Computed values

Task: estimate the r²SCAN+D3(BJ) result for the point defect Zr<sub>Sc</sub> in ScSCl in Pmmn (1 out of 8).
Answer: substitutional energy 1.5 eV

Task: estimate the r²SCAN+rVV10 result for the point defect Cd<sub>Li</sub> in LiK<sub>5</sub>Sb<sub>2</sub> in R-3m (1 out of 4) (remark: doubtful).
Answer: substitutional energy 1.1 eV

Q: What does WC give for the point defect Ag<sub>Hg</sub> in HgMgSi<sub>2</sub>P<sub>4</sub> in I-4 (1 out of 5) (remark: doubtful: it includes the strain energy of another functional's geometry)?
A: The substitutional energy is 1.2 eV.

Task: estimate the r²SCAN+rVV10 result for the point defect As<sub>S</sub> (site 1 of 3) in Sn<sub>2</sub>K<sub>2</sub>S<sub>5</sub> in C2/c (1 out of 20) (remark: doubtful: it includes the strain energy of another functional's geometry).
Answer: substitutional energy 2.0 eV

Task: estimate the DFT (PBEsol) result for Ti substituting for Hf in cotunnite HfO2 in Pnma (1 in 16).
Answer: substitutional energy 1.8 eV

Task: estimate the PET-MAD-S 1.6 (machine-learned potential) result for the point defect Sn<sub>V</sub> in V in Im-3m (1 out of 32).
Answer: substitutional energy -0.6 eV

Q: What does PET-OMAD-S (machine-learned potential) give for the point defect P<sub>Se</sub> (next to 3 Ca and 3 La) in LaCa<sub>2</sub>Se<sub>3</sub> in P-3m1 (1 out of 12)?
A: The substitutional energy is 0.6 eV.

Q: What does DFT (PBEsol) give for the point defect As<sub>Au</sub> in AuPd<sub>3</sub>Te<sub>8</sub> in C2/m (1 out of 4) (remark: doubtful)?
A: The substitutional energy is 0.3 eV.

Q: What does DFT (PBEsol) give for I substituting for Se (site 4 of 6) in CaAsSe3 in P1 (1 in 18) (remark: doubtful: the cell, or its vacuum, may be too small for this result)?
A: The substitutional energy is 0.1 eV.

Task: estimate the HSE06 hybrid DFT result for the point defect Sn<sub>P</sub> in CuNaCsP in P2<sub>1</sub>/m (1 out of 8).
Answer: substitutional energy 1.8 eV

Q: What does r2SCAN meta-GGA give for the point defect I<sub>Se</sub> in PtHf<sub>6</sub>Se<sub>2</sub> in P31m (1 out of 12)?
A: The substitutional energy is 2.6 eV.

Task: estimate the PET-OMat-S (machine-learned potential) result for the point defect Li<sub>Sc</sub> in Sc<sub>2</sub>C in P-3m1 (1 out of 18).
Answer: substitutional energy 1.4 eV

Q: What does optB88-vdW give for the point defect I<sub>S</sub> (next to 3 Mo) in Mo<sub>3</sub>NbS<sub>4</sub>Se<sub>4</sub> in Pmm2 (1 out of 16) (remark: doubtful: it includes the strain energy of another functional's geometry)?
A: The substitutional energy is 0.9 eV.

Q: What does r²SCAN+D3(BJ) give for As substituting for S (site 2 of 2) in TiSn4S2Se8 in P3m1 (1 in 6)?
A: The substitutional energy is 1.9 eV.

Q: What does HSE06 hybrid DFT give for the point defect Cd<sub>In</sub> in BiInAuNi<sub>3</sub> in P3m1 (1 out of 6) (remark: doubtful: it includes the strain energy of another functional's geometry)?
A: The substitutional energy is 0.4 eV.

Q: What does HSE06 hybrid DFT give for the point defect Bi<sub>W</sub> in W in Im-3m (1 out of 32) (remark: doubtful)?
A: The substitutional energy is 3.7 eV.

Q: What does r2SCAN meta-GGA give for the point defect Hg<sub>In</sub> in Al<sub>2</sub>Ga<sub>3</sub>InAs<sub>6</sub> in P1 (1 out of 4) (remark: doubtful)?
A: The substitutional energy is 1.5 eV.

Task: estimate the DFT (PBEsol) result for the point defect Zn<sub>Sn</sub> in Sn<sub>2</sub>Ga<sub>3</sub>PtCa<sub>3</sub> in P31m (1 out of 6).
Answer: substitutional energy 0.7 eV

Task: estimate the DFT (PBEsol) result for the point defect In<sub>Mg</sub> (10-fold site) in Zn<sub>2</sub>Mg<sub>5</sub>Sr in Immm (1 out of 15).
Answer: substitutional energy -0.4 eV

Q: What does r²SCAN+rVV10 give for the point defect Cd<sub>Mg</sub> in zinc-blende MgSe (1 out of 27)?
A: The substitutional energy is 1.5 eV.

Task: estimate the r²SCAN+rVV10 result for the point defect Pb<sub>Sn</sub> (site 1 of 2) in Sn<sub>2</sub>ZrHfSe<sub>8</sub> in P3m1 (1 out of 6).
Answer: substitutional energy 1.1 eV

Q: What does r2SCAN meta-GGA give for Cl substituting for C (next to 3 Cr and 3 Ti) in TiCr3C2Si2 in P3m1 (1 in 8) (remark: doubtful: it includes the strain energy of another functional's geometry)?
A: The substitutional energy is 2.9 eV.

Q: What does WC give for the point defect Se<sub>S</sub> in InSc<sub>2</sub>S<sub>4</sub> in I4<sub>1</sub>/amd (1 out of 16) (remark: doubtful: it includes the strain energy of another functional's geometry)?
A: The substitutional energy is 0.5 eV.

Q: What does DFT (PBEsol) give for Bi substituting for Te (4-fold site) in MoSn3S4Te4 in Cm (1 in 8)?
A: The substitutional energy is 0.4 eV.